Computed values

[DFT (r2SCAN)] monoclinic Cs2F2H4KNa3 (space group C2, monoclinic): static dielectric constant = 9.9